DFT results

Calculations on the decomposition of Si2H6* to SiH3SiH2* + H* over Co/Si-terminated CoSi(100) in the presence of preadsorbed atomic chlorine (8.5 atoms/nm²) (1.17 nm² cell) with r²SCAN+rVV10//rev-vdW-DF2 (remark: the same calculation in rev-vdW-DF2 missed its lab check on clean surfaces' barriers; the layer rearranges into a higher form than its reference, and a lower one may exist; the slab's lower magnetic state isn't used; it binds differently on the clean surface) yield a transition-state energy relative to that on the clean surface, both referenced to the gas phase of 3.12 eV.

Calculations on the reaction RuH2(PF3)4* → RuH2(PF3)3* + PF3* on Al-terminated RuAl(100) precovered with 4.3 C2H5 per nm² (1.61 nm² cell) with RPBE//rev-vdW-DF2 (remark: the barrier may be too high, as the path starts above the reactants' lowest state; the clean surface's value is doubtful) yield a transition-state energy relative to that on the clean surface, both referenced to the gas phase of 3.22 eV.

With r²SCAN+rVV10//rev-vdW-DF2, we obtain for the reaction Al(CH3)2Cl* → Al(CH3)Cl* + CH3* on Al-terminated γ-TiAl(110) precovered with 6.6 I per nm² (1.37 nm² cell) (remark: the same calculation in rev-vdW-DF2 missed its lab check on clean surfaces' barriers; the saddle has no imaginary mode on a rigid slab; the surface itself rearranges; the layer rearranges into a higher form than its reference, and a lower one may exist; may include a further rebuilding of the surface; the slab's lower magnetic state isn't used; it binds differently on the clean surface) a transition-state energy relative to that on the clean surface, both referenced to the gas phase of 2.20 eV.

Calculations on HCHO* → CH2* + O* on Cp-precovered Rh(111) (1.9 Cp/nm²) (1.57 nm² cell) with optB88-vdW//rev-vdW-DF2 (remark: the same calculation in rev-vdW-DF2 missed its lab check on clean surfaces' barriers; the clean surface's cell may differ in width) yield a transition-state energy relative to that on the clean surface, both referenced to the gas phase of -0.03 eV.

With rev-vdW-DF2, we obtain for the reaction Ru(dmpd)2* → Ru(dmpd)* + dmpd* on Ru(0001) precovered with 5.0 O per nm² (1.59 nm² cell, dmpd: 2,4-dimethylpentadienyl) (remark: this method missed its lab check on clean surfaces' barriers; the clean surface's value is doubtful; the clean surface was searched harder than the layer; DFT didn't follow the whole path; it binds differently on the clean surface) a transition-state energy relative to that on the clean surface, both referenced to the gas phase of 0.47 eV.

With RPBE//rev-vdW-DF2, we obtain for the surface reaction SiH3N(CH3)2* → SiH2N(CH3)2* + H* on silicon-terminated tetragonal WSi2(112) precovered with 4.8 CH3/nm² (1.24 nm² cell) (remark: the surface itself rearranges; it binds differently on the clean surface) a transition-state energy relative to that on the clean surface, both referenced to the gas phase of 2.39 eV.

Calculations on the reaction Ti(CH3)Cl3* + H* → TiCl3* + CH4* on Si-terminated C54-TiSi2(111) precovered with 17.6 H per nm² (1.36 nm² cell) with rev-vdW-DF2 (remark: this method missed its lab check on clean surfaces' barriers; the layer has a lower arrangement that the search missed; the barrier may be far too high, as the path may not begin at the reactant's lowest pose; the surface itself rearranges; the layer rearranges into a higher form than its reference, and a lower one may exist; the search may have missed a lower arrangement of the layer; may include a further rebuilding of the surface) yield a transition-state energy relative to that on the clean surface, both referenced to the gas phase of 0.87 eV.

Calculations on the reaction Co(iPr-dad)2* → Co(CH3CH(CH3)NCHCNCH(CH3)CH3)(iPr-dad)* + H* on Si-terminated CoSi2(111) precovered with 4.0 CH3 per nm² (1.49 nm² cell, iPr-dad: 1,4-diisopropyl-1,4-diazabutadiene) with RPBE//rev-vdW-DF2 (remark: the layer rearranges into a higher form than its reference, and a lower one may exist) yield a transition-state energy relative to that on the clean surface, both referenced to the gas phase of 0.76 eV.